1. a 6-layer stack of BN in Ab Bc Ab Bc Ab Bc stacking, sites lettered from the bottom, anions in capitals: rev-vdW-DF2 (remark: not checked against measurements) V_2 − V_1 (mean electrostatic potential at each layer's atoms, layers numbered from the bottom) 157.2 mV, V_3 − V_2 (mean electrostatic potential at each layer's atoms, layers numbered from the bottom) -128.7 mV, V_4 − V_3 (mean electrostatic potential at each layer's atoms, layers numbered from the bottom) 130.6 mV, V_5 − V_4 (mean electrostatic potential at each layer's atoms, layers numbered from the bottom) -132.1 mV, V_6 − V_5 (mean electrostatic potential at each layer's atoms, layers numbered from the bottom) 102.9 mV